Calculated properties

NbTaLi2O6 [R3], V(Li)^0 center (site 2 of 2), pure-element reservoirs, 40-atom supercell by PW91 (remark: doubtful: it includes the strain energy of another functional's geometry) -> formation energy 5.07 eV
Ba2CsPI2 [P-6m2], Te(I) center, substitution level 1/8 by LDA -> net spin moment of the cell 1 μB, largest spin moment on one atom 0.131 μB
Sb3GaSe4Te2 [Cm], atomically thin sheet, 1L by LDA (remark: doubtful) -> ionization energy 5.06 eV
NaCl-type scandium monobismuthide(001) slab, film 5.9 angstroms in thickness by MS2 (remark: doubtful) -> density of states within about 0.2 eV of the Fermi level 0.155 states/eV per atom
Ge3Si3N8 [Cc], S(N) center (site 1 of 8), substitution level 1/16 by r²SCAN -> calculated widest gap near the Fermi level 2.289 eV, calculated gap between filled and empty levels 0.000 eV
CuCaH3 [Pm-3m] by GGA-PBEsol -> density of states within about 0.4 eV of the Fermi level 0.048 states/eV per atom
PtCo2Fe3(100) slab [P2/m], film 12.6 angstroms in thickness by GGA-PBE -> mean distance to the nearest neighbour 2.432 Å, distance between the film's outermost nuclei 10.57 Å, shortest distance between two atoms 2.336 Å
Al2GaP3 [P3m1] by HSE -> calculated widest gap near the Fermi level 2.258 eV, calculated gap between filled and empty levels 2.258 eV